Cd2Ge2AsP3 in P2221; G0W0@r2SCAN; complexity factor of the holes by G0W0: 1.0; hole mass by G0W0, in the lightest direction: 0.18 mₑ; hole mass by G0W0, in the heaviest direction: 0.44 mₑ; assured complexity factor of the holes by G0W0: 1.0; assured density-of-states mass of the holes by G0W0: 0.30 mₑ
BeGa2S4 in I-4; G0W0@r2SCAN; complexity factor of the holes by G0W0: 1.9; hole mass by G0W0, in the lightest direction: 0.81 mₑ; hole mass by G0W0, in the heaviest direction: 1.11 mₑ; assured complexity factor of the holes by G0W0: 1.9; assured density-of-states mass of the holes by G0W0: 1.37 mₑ
Ra2ZrTiO6 in Fm-3m; G0W0@r2SCAN; complexity factor of the holes by G0W0: 1.9; assured complexity factor of the holes by G0W0: 1.9; assured density-of-states mass of the holes by G0W0: 1.72 mₑ
AlGeO3 in P-3; G0W0@r2SCAN; complexity factor of the holes by G0W0: 1.7; hole mass by G0W0, in the lightest direction: 0.54 mₑ; hole mass by G0W0, in the heaviest direction: 4.54 mₑ; assured complexity factor of the holes by G0W0: 1.7; assured density-of-states mass of the holes by G0W0: 1.91 mₑ
BiMgCdAlTe2 in R3m; G0W0@r2SCAN; complexity factor of the holes by G0W0: 5.2; hole mass by G0W0, in the lightest direction: 0.11 mₑ; hole mass by G0W0, in the heaviest direction: 27.34 mₑ; assured complexity factor of the holes by G0W0: 5.2; assured density-of-states mass of the holes by G0W0: 0.47 mₑ
ZrSnSi2Se6 in Pc; G0W0@r2SCAN; complexity factor of the holes by G0W0: 1.2; hole mass by G0W0, in the lightest direction: 0.57 mₑ; hole mass by G0W0, in the heaviest direction: 2.23 mₑ; assured complexity factor of the holes by G0W0: 1.2; assured density-of-states mass of the holes by G0W0: 1.01 mₑ
SrIn2AsP in P-3m1; G0W0@r2SCAN; complexity factor of the holes by G0W0: 1.9; hole mass by G0W0, in the lightest direction: 0.07 mₑ; hole mass by G0W0, in the heaviest direction: 0.55 mₑ; assured complexity factor of the holes by G0W0: 1.9; assured density-of-states mass of the holes by G0W0: 0.26 mₑ
moissanite-6H (silicon carbide); G0W0@r2SCAN; complexity factor of the holes by G0W0: 2.2; hole mass by G0W0, in the lightest direction: 1.16 mₑ; hole mass by G0W0, in the heaviest direction: 1.22 mₑ; assured complexity factor of the holes by G0W0: 2.2; assured density-of-states mass of the holes by G0W0: 2.02 mₑ